Calculated properties

compound & space group & case & theory & remark & minimum distance from F to its nearest neighbors [Å] \\
\hline
rhombohedral PdPtF$_6$ & No. 148 & -1% axial strain in the [0001] direction & DFT-r2SCAN & doubtful & 1.970 \\